Simulation summary

When orthorhombic cadmium diphosphide is calculated with a fit to the RPA's screening (on r²SCAN's bands), the range-separation parameter μ is 1.22 Å⁻¹.
We ran a fit to the RPA's screening (on r²SCAN's bands) on spinel MgRh2O4 and found that its range-separation parameter μ is 1.43 Å⁻¹.
We ran a fit to the RPA's screening (on r²SCAN's bands) on trigonal Bi2Sn2Te5 in P-3m1 and found that its range-separation parameter μ is 1.15 Å⁻¹.
When β-CsBiS2 is calculated with a fit to the RPA's screening (on r²SCAN's bands), the range-separation parameter μ is 1.16 Å⁻¹.
We ran a fit to the RPA's screening (on r²SCAN's bands) on ZrSnSe4 in Imm2 and found that its range-separation parameter μ is 1.22 Å⁻¹.
When K2AgNbS4 in Fddd is calculated with a fit to the RPA's screening (on r²SCAN's bands), the range-separation parameter μ is 1.22 Å⁻¹.
When YInO3 in P63cm is calculated with a fit to the RPA's screening (on r²SCAN's bands), the range-separation parameter μ is 1.39 Å⁻¹.
We ran a fit to the RPA's screening (on r²SCAN's bands) on praseodymium indate perovskite and found that its range-separation parameter μ is 1.39 Å⁻¹.